First-principles data

near-interface indium vacancy at the Al2O3/In0.5Ga0.5As(001) interface with cation termination, 3.3 Å into the In0.5Ga0.5As from interface 2, the lower cation-terminated (001) face of In0.5Ga0.5As against Al2O3, at a site bonded to 4 As / TASK (remark: one site in one model; a metastable level in HSE06; the defect moves or rebonds away from this site; includes a wider rearrangement of the stack; the same calculation in HSE06 missed its lab check) / defect transition level (+1/0) above EV of In0.5Ga0.5As 0.15 eV